r²SCAN+rVV10 gives a vacuum-separated Hf₀.₅Zr₀.₅O₂ (-111) slab containing 5 cation layers and constructed from the monoclinic structure (space group P21/c) (alternating Hf/Zr layers, NH substituted for O at 2 site(s) per 44 Å² cell on each side) (remark: the same calculation in HSE06 missed its lab check; sensitive to the arrangement of H; the k-mesh can miss a band edge) an ionisation energy I from bulk Ev (mean of top and bottom faces) of 6.10 eV.

r²SCAN+rVV10 gives a vacuum-separated HfO₂ (001) slab containing 6 cation layers and constructed from the monoclinic structure (space group P21/c) (1 O adsorbed as peroxide per 26 Å² cell on each surface) (remark: not checked against measurements; the k-mesh can miss a band edge) a VBM depth below the mean vacuum level of the two faces of 7.28 eV, a χ (mean of both faces) of 3.64 eV and a theoretical energy gap (counting any surface states) of 3.64 eV.